Computed values

According to optB86b-vdW, Be3ZnAt8 in C2, monoclinic (remark: doubtful) has an electron effective mass m* of 0.27 mₑ.

At the PBEsol level, BeAg2I2Br2 in Fmm2, orthorhombic shows an electron effective mass m* of 0.26 mₑ.

According to r2SCAN, AlGa3PAs2Sb in P1, triclinic (remark: doubtful) has an electron effective mass m* of 0.16 mₑ.

According to r2SCAN+D3(BJ), PoAl2S4 in I4/m, tetragonal (remark: doubtful) has an electron effective mass m* of 0.98 mₑ.